Computed values

* La2CoAg (110) [P21/m], 10.3-Å-thick slab: HSE theoretical band gap 0.00 eV
* Mg2VI6 [P-31m], freestanding sheet, thickness of 2 layers: PET-OMat-S+D3(BJ) (machine-learned potential) cleavage energy 0.24 J/m2
* RuIr3 [I4/mmm], point defect Pd_Ru, site fraction 1/8: HSE density of states within about 0.4 eV of the Fermi level 0.662 states/eV per atom
* HfZrCTe [P63mc], point defect P_Te, site fraction 1/8: r²SCAN density of states within about 0.4 eV of the Fermi level 0.210 states/eV per atom